Computed values

Formula	Space group	Case	Functional	Remark	Heat of formation [eV atom⁻¹]	experiment
Sc2TaBiN4	P-6m2	-	PBE	-	-0.98	-
γ-germanium nitride	Fd-3m	-	PW91	doubtful: it includes the strain energy of another functional's geometry	0.08	Ge3N4 (phase not stated): formation enthalpy -15.1 kcal/mol (298 K)
GaBAsSb	P3m1	-	LDA	-	0.25	-
ordered MoGe0.5Si1.5	Aem2	-	r2SCAN	-	-0.35	-
SbB5N6	R32	-	PBE+D3(BJ)	-	-0.44	-
Pb7SnS4Se4	Cmmm	-	PET-MAD-S 1.6 (machine-learned potential)	-	-0.65	-
Ge3P4	P63/m	-	PBE	doubtful	0.23	-
In3GaAs4	P-43m	-	LDA	-	-0.23	-
SnSb	P6/mmm	-	PBEsol	-	0.05	-
Al3TeSeS	-	two-dimensional (2D) nanosheet	r2SCAN	-	-0.74	-
In3GaYN5	R3m	-	PET-OMat-S (machine-learned potential)	-	-0.32	-
Pd3TeSe5	P31m	-	rSCAN	doubtful: it includes the strain energy of another functional's geometry	-0.30	-
SnPbSe2	P4/mmm	-	PBE	-	-0.51	-
ordered In0.5Ga0.5P0.625As0.375	Cm	-	MS2	doubtful: it includes the strain energy of another functional's geometry	-0.28	-
MnPtGe	P63/mmc	-	AM05	doubtful: it includes the strain energy of another functional's geometry	-0.23	-
Hf4SO7	P1	-	LDA	-	-3.61	-